DFT results

| Crystal | Space group | System | Functional | Result |
|---|---|---|---|---|
| tetragonal Ag3In | No. 139 | - | mBEEF | DOS near EF (about ±0.2 eV) 0.280 states/eV per atom; average band velocity magnitude at EF 13.32 10⁵ m/s |
| rhombohedral Co2NiAl2 | No. 160 | - | AM05 | DOS near EF (about ±0.2 eV) 1.048 states/eV per atom; spin polarization P close to the Fermi level -60.24 %; largest atomic spin magnetic moment 1.050 μ_B |
| orthorhombic TaCo3 | No. 59 | - | HSE06 hybrid DFT | DOS near EF (about ±0.2 eV) 0.411 states/eV per atom; spin polarization P close to the Fermi level -27.12 %; largest atomic spin magnetic moment 1.855 μ_B |
| tetragonal Sc5In4Ge | No. 123 | +3% biaxial strain parallel to (110) | r2SCAN meta-GGA | DOS near EF (about ±0.2 eV) 1.024 states/eV per atom; strain energy 14.22 meV atom⁻¹; average in-plane normal stress (+ tensile, − compressive) 3.378 GPa |